Within r²SCAN, an H atom (of a hydroxyl; nearest O at 1.018 and 1.58 Å; its O has Ga at 1.89 Å (which has 4 O), Ga at 1.90 Å (4 O)) at interstitial H (charge +1; as a hydroxyl; nearest metals Ga at 2.3 Å, Ga at 2.5 Å, Ga at 2.6 Å, Ga at 3.0 Å and Ga at 3.2 Å) in a-In-Ga-O (cation ratio In:Ga = 1:5) (remark: such values missed their lab check, which had only other elements; a learned potential made the glass) is found to have a C_Q(²H) of 0.157 MHz and an EFG asymmetry parameter η of 0.17.
Within transition-state theory on RPBE//r2SCAN+rVV10, the etch step (*O)3SiF + H2O(g) → (*O)2SiF(OH) + *OH (H2O breaking the Si-O back bond; once the site has reacted with 1 HF) on bare α-quartz SiO2(0001) closed by siloxane bridges (1.44 nm² cell) (remark: r2SCAN+rVV10 missed its lab check on barriers) is found to have a base-10 logarithm of the reaction rate in s⁻¹ per unoccupied site, starting from the gaseous reactant at 1 Torr and 25 °C of -20.9, a base-10 logarithm of the reaction rate in s⁻¹ per unoccupied site, starting from the gaseous reactant at 1 Torr and 250 °C of -11.0 and a base-10 logarithm of the reaction rate in s⁻¹ per unoccupied site, starting from the gaseous reactant at 1 Torr and 600 °C of -5.7.
An ordered monolayer of the amine C12H27N (R-NH2 → RNH2*, R = dodecyl) on bare WC(0001), ending in W (5.47 molecules per nm², 2 per cell) was studied in rev-vdW-DF2 (remark: not checked against measurements), where its reaction energy per molecule relative to the uncoated surface and gas-phase molecules (negative = favorable) equals -1.93 eV, its reaction energy per unit area relative to the uncoated surface and gas-phase molecules (negative = favorable) equals -10.6 eV/nm² and its bare-surface work function Φ0 equals 5.15 eV.
a vacant oxygen site near the boundary between amorphous SiO2 and the (-201) face of β-phase Ga2O3 (3.8 Å into the β-Ga2O3 from interface 2, at a site bonded to 3 Ga) was studied in HSE (remark: one site in one model; this method missed its lab check; includes rebonding), where its mass-weighted structural difference between the equilibrium geometries in charge states +2 and 0 equals 12.2 amu^½ Å.
Within PBEsol on rescaled r2SCAN geometries, S bound to the Zr vacancy in ZrN [Fm-3m] (S next to 1 N) (remark: not checked against measurements; the lowest interstitial has a host atom off its site, which may take a high barrier to reach; in the undisturbed crystal it would dissolve less, bind to vacancies much more strongly and perhaps move faster; the small cell strains the interstitial, raising its energy) is found to have a ZPE-uncorrected E_bind(S_i–vacancy) with attraction taken as positive of 2.48 eV and a S–vacancy binding energy (relative to interstitial S, positive for attraction, with r2SCAN ZPE correction) of 2.50 eV.
An O atom (bonded to 1 Ga and 2 Zn; 3.57 Å from the defect) at interstitial H (charge -1; as H on metal; nearest metals Zn at 1.7 Å, Zn at 2.0 Å, Zn at 2.4 Å, Zn at 2.5 Å and Zn at 2.9 Å) in a-Ga-Zn-O (cation ratio Ga:Zn = 1:5) was studied in r²SCAN (remark: not checked against measurements; a learned potential made the glass; usually not the lowest form at this charge; without the cell's charged background, about 0.2 eV higher per unit of positive charge; with the core hole its sign may differ), where its initial-state O 1s binding energy relative to the average for oxygen in the defect-free film equals -0.27 eV and its ΔEB(O 1s, initial state) with respect to the same site in the defect-free cell equals 0.11 eV.
Substitutional S next to substitutional Te in Si (net spin 0 μB at charge +2 and 1 μB at charge +1) was studied in r²SCAN (remark: depends on the cell's size; such barriers missed their lab check, and real ones can be far lower), where its nonradiative electron capture barrier in the Marcus approximation, charge state +2 before capture equals 1.00 eV, its classical barrier for hole capture at charge state +1 (configuration-coordinate diagram) equals 1.52 eV and its nonradiative hole capture barrier in the Marcus approximation, charge state +1 before capture equals 2.26 eV.
Within r2SCAN on HSE06 geometries, a La dopant on an Al site next to a La dopant on an Al site in α-Al2O3 (charge +1, spin 1/2, about C1 symmetry, nucleus: Al with 6 O at 1.80 to 2.01 Å, 1.96 Å from the atom with the most spin) (remark: the isotropic part lacks core polarization) is found to have an isotropic component of the aluminum-27 hyperfine interaction of -12.8 MHz and a ²⁷Al anisotropic hyperfine constant b (A∥ = a + 2b) of 0.52 MHz.